First-principles data

Crystal  Space group  Case  Theory  Remark  Result  expt.
B19 IrW  -  +1.5% biaxial strain in the (100) plane, other dimensions held  HSE  -  calculated band-gap energy 0.00 eV  -
trigonal V₂SnSrO₈  P3̄m1  -1.5% biaxial strain in the (11-20) plane  r²SCAN  -  length of lattice vector a 5.520 Å; lattice parameter c 6.771 Å; ρ 3.999 g/cm3; average nearest-neighbor distance 1.793 Å; shortest O–X distance (X in the first shell) 1.630 Å; largest O–ligand distance in the first coordination shell 1.731 Å  -
monoclinic lutetium pyrosilicate  P2₁/c  -  HSE06+BSE  -  refractive index at 589 nm including excitonic effects 1.835  Lu2Si2O7 (C2/m): refractive index 1.74 (Ce-doped)
Ti2AgAl3  Cmmm  -0.75% biaxial strain in the (010) plane  HSE  without LO-TO splitting  highest phonon wavenumber at q = 0 (without LO–TO splitting) 348 cm-1  -
triclinic ordered Al₁.₅Ga₀.₅STe₂  P1  -  GGA-PBEsol  -  static dielectric constant ε0 10.7  -
monoclinic SnZnPb₂Se₄  P2/m  -  PET-OMAD-S (machine-learned potential)  -  volume per atom 25.1 Å³ per atom  -
TlPbFCl2  P21/m  -  rVV10  -  hole effective mass mh* harmonically averaged over directions 1.012 mₑ; modulus of rigidity (Hill average) 8.43 GPa; Young's modulus E in the Hill approximation 22.49 GPa; VRH Poisson's ratio 0.334  -
tetragonal Cu₂YMg₂  I4/mmm  -  GGA-PBEsol  -  formation energy -0.12 eV/atom  -
monoclinic Zn₂Cd₂MgPbSe₆  Cm  -  PET-OMat-S (machine-learned potential)  -  bulk modulus K 36 GPa  -
monoclinic ordered ZnSe₀.₂₅S₀.₅Te₀.₂₅  Cm  +1.2% uniaxial strain along [100]  HSE  -  lowest zone-centre optic mode frequency (negative when imaginary) 54.04 cm-1  -
cubic V₃P  Pm3̄n  -  AM05  -  formation energy -0.75 eV/atom  -
rhombohedral ordered InP₀.₂Sb₀.₈  R3m  -  LDA  -  formation energy -0.10 eV/atom  -